compound  symmetry  system  theory  remark  result
ordered Mg0.5Zn0.5O  Pmc2_1, no. 26  cobalt interstitial (Co_i), ordered compound, μi set to the pure elements  hybrid DFT (HSE06)  a lower state may be missing; a hybrid suits this metal reservoir poorly; not checked against measurements  defect formation energy at mid-gap 1.16 eV; ground-state defect charge for EF − EV = Eg/2 2 e; defect formation energy ΔHD,q (q = +2, EF = EV) -2.71 eV; defect formation energy ΔHD,q (q = +1, EF = EV) 0.13 eV
ordered AlSb0.75As0.25  P-43m, no. 215  nitrogen interstitial (N_i), ordered compound, μi set to the pure elements  hybrid DFT (HSE06)  a lower state may be missing; not checked against measurements  defect formation energy at mid-gap 1.56 eV; ground-state defect charge for EF − EV = Eg/2 0.00 e; defect formation energy ΔHD,q (q = +1, EF = EV) 1.35 eV; defect formation energy ΔHD,q (q = 0, EF = EV) 1.56 eV; defect formation energy ΔHD,q (q = -1, EF = EV) 2.45 eV; defect formation energy ΔHD,q (q = -3, EF = EV) 4.53 eV
rhombohedral Bi2Te3  R-3m  P on Te's site, on the 6c site with 3 Bi + 2 Te neighbours at a mean 3.36 Å, with the pure elements as reservoirs  rev-vdW-DF2 with HSE06 band edges  not checked against measurements  defect formation energy at mid-gap 1.01 eV; ground-state defect charge for EF − EV = Eg/2 -1 e
wurtzite BeO  -  lead replacing beryllium (Pb_Be), each chemical potential set to the energy per atom of the pure element  rev-vdW-DF2 with HSE06 band edges  not converged with the cell's size; not checked against measurements  defect formation energy at mid-gap 10.23 eV; ground-state defect charge for EF − EV = Eg/2 0.00 e
MgAl2O4 spinel  -  platinum interstitial (Pt_i), each chemical potential set to the energy per atom of the pure element  rev-vdW-DF2 with HSE06 band edges  a lower state may be missing; not checked against measurements  defect formation energy at mid-gap 8.32 eV; ground-state defect charge for EF − EV = Eg/2 0.00 e
ordered Hf0.5Zr0.5O2  P2_1, no. 4  bismuth replacing hafnium (Bi_Hf), ordered compound, μi set to the pure elements  hybrid DFT (HSE06)  a hybrid suits this metal reservoir poorly; not checked against measurements  defect formation energy at mid-gap 8.16 eV; ground-state defect charge for EF − EV = Eg/2 -1 e; defect formation energy ΔHD,q (q = +1, EF = EV) 7.05 eV; defect formation energy ΔHD,q (q = -1, EF = EV) 11.03 eV
tetragonal PbTiO3  -  potassium interstitial (K_i), each chemical potential set to the energy per atom of the pure element  hybrid DFT (HSE06)  a lower state may be missing; not checked against measurements  defect formation energy at mid-gap 2.71 eV; ground-state defect charge for EF − EV = Eg/2 1 e; defect formation energy ΔHD,q (q = +1, EF = EV) 1.15 eV; defect formation energy ΔHD,q (q = 0, EF = EV) 3.90 eV
LiNbO3-type LiTaO3  -  platinum interstitial (Pt_i), each chemical potential set to the energy per atom of the pure element  rev-vdW-DF2 with HSE06 band edges  a lower state may be missing; an unsure finite-size correction; the guest may have taken a host atom's site; not checked against measurements  defect formation energy at mid-gap 2.90 eV; ground-state defect charge for EF − EV = Eg/2 4 e
ordered Mg0.75Cd0.25Te  P-43m, no. 215  iron replacing magnesium (Fe_Mg), ordered compound, μi set to the pure elements  r²SCAN+rVV10 with HSE06 band edges  not checked against measurements  defect formation energy at mid-gap 2.39 eV; ground-state defect charge for EF − EV = Eg/2 0.00 e
α-Ga2O3  R-3c  interstitial Ag, with the pure elements as reservoirs  r²SCAN with HSE06 band edges  a lower state may be missing; not checked against measurements  defect formation energy at mid-gap 5.33 eV; ground-state defect charge for EF − EV = Eg/2 1 e
ordered In0.5Al0.5P  P-4m2, no. 115  gallium replacing aluminum (Ga_Al), each chemical potential set to the energy per atom of the pure element  rev-vdW-DF2 with HSE06 band edges  not checked against measurements  defect formation energy at mid-gap 0.54 eV; ground-state defect charge for EF − EV = Eg/2 0.00 e
stibnite Sb2S3  Pnma  Sn on Sb's site, on the 4c site with 5 S neighbours at a mean 2.70 Å, with the pure elements as reservoirs  r²SCAN+rVV10 with HSE06 band edges  not checked against measurements  defect formation energy at mid-gap -0.18 eV; ground-state defect charge for EF − EV = Eg/2 -1 e
wurtzite CdSe  P63mc  interstitial Li, with the pure elements as reservoirs  r²SCAN+rVV10 with HSE06 band edges  a lower state may be missing; not checked against measurements  defect formation energy at mid-gap -1.54 eV; ground-state defect charge for EF − EV = Eg/2 1 e
ordered In0.25Al0.75P  P-43m, no. 215  erbium replacing aluminum (Er_Al), ordered compound, μi set to the pure elements  rev-vdW-DF2 with HSE06 band edges  the guest's 4f shell is frozen; not checked against measurements  defect formation energy at mid-gap 0.04 eV; ground-state defect charge for EF − EV = Eg/2 0.00 e
paraguanajuatite (Bi2Se3)  -  platinum interstitial (Pt_i), each chemical potential set to the energy per atom of the pure element  rev-vdW-DF2 with HSE06 band edges  a lower state may be missing; not checked against measurements  defect formation energy at mid-gap 1.00 eV; ground-state defect charge for EF − EV = Eg/2 2 e
luzonite Ga3AlAs4  P-43m  interstitial Cr, an ordered alloy, with the pure elements as reservoirs  r²SCAN with HSE06 band edges  a lower state may be missing; not checked against measurements  defect formation energy at mid-gap 1.91 eV; ground-state defect charge for EF − EV = Eg/2 1 e